crystal & symmetry & functional & result \\
\hline
orthorhombic Cu₂Pd₃Si & Cmmm & r2SCAN meta-GGA & cell volume per atom 13.3 A^3/atom \\
orthorhombic ReGd₂B₆ & Pbam & r2SCAN meta-GGA & electric field gradient Vzz at Re 8.83 ×10²¹ V/m²; quadrupole asymmetry parameter for rhenium 0.32; magnitude of the Re quadrupole coupling constant 414 MHz; highest NQR transition frequency for Re 122 MHz \\